Calculated properties

Formula & System & Theory & Remark & Result \\
\hline
a-Hf$_{0.6}$Sr$_{0.4}$O$_{1.6}$/4H-SiC heterojunction & - & r2SCAN with hybrid band edges & a learned potential made the glass; this method failed a lab check: barrier for electrons & electron tunneling barrier 0.236 eV \\
cubic Ni$_3$Ge (111) contact to palmierite-type Sr$_3$V$_2$O$_8$ (0001) & - & r2SCAN+rVV10 with HSE06 band edges & this method failed a lab check: a barrier's change between two metals on one substrate & electron Schottky barrier 2.31 eV; hole Schottky barrier 2.92 eV \\
Hf (0001)/CaF$_2$ (111) (fluorite structure) interface & - & r2SCAN+rVV10 with HSE06 band edges & - & electron Schottky barrier 2.79 eV \\
AlN (000-1)–CoAl interface & - & r2SCAN with HSE06 band edges & this method failed its lab check & electron Schottky barrier 1.68 eV; hole Schottky barrier 3.92 eV \\
a-Mg$_{0.6}$Ga$_{0.4}$O$_{1.2}$/1L-WSe$_2$ heterojunction & - & r2SCAN with hybrid band edges & a learned potential made the glass; this method failed its lab check & electron tunneling barrier 1.12 eV; hole tunneling barrier 2.432 eV \\
substitutional N on the C site at the Ti$_3$SiC$_2$(0001)/4H-SiC(0001) interface & 3.05×10¹⁴ per cm² & r2SCAN & the cell has a built-in field; an idealized interface; this method failed its lab check on Si and Ge & electron Schottky barrier height 0.88 eV; p-type Schottky barrier height 1.72 eV \\
a-Ca$_{0.9}$Si$_{0.1}$O$_{1.1}$/4H-SiC heterojunction & - & r2SCAN with hybrid band edges & a learned potential made the glass; this method failed a lab check: barrier for electrons & electron tunneling barrier -0.571 eV \\
CsCl-type YAg (110) contact to zinc-blende BN (110) & - & r2SCAN+rVV10 with HSE06 band edges & this method failed a lab check: a barrier's change between two metals on one substrate & electron Schottky barrier 2.82 eV; hole Schottky barrier 2.97 eV \\
GaP (100)–ScRe$_2$ interface & - & r2SCAN with HSE06 band edges & this method failed its lab check & electron Schottky barrier 1.08 eV; hole Schottky barrier 1.16 eV \\
a-Ge$_{0.9}$Mg$_{0.1}$O$_{1.9}$/GaN heterojunction & - & r2SCAN with hybrid band edges & a learned potential made the glass; this method failed a lab check: barrier for electrons & electron tunneling barrier 0.862 eV \\
Si (100)–Mo$_3$Si interface, with interfacial Bi & - & r2SCAN with HSE06 band edges & this method failed its lab check & electron Schottky barrier 0.43 eV; hole Schottky barrier 0.68 eV \\
tetragonal NbRu (101) contact to cubic SnF$_3$ (110) & - & r2SCAN+rVV10 with HSE06 band edges & this method failed a lab check: a barrier's change between two metals on one substrate & electron Schottky barrier 1.63 eV; hole Schottky barrier 2.34 eV \\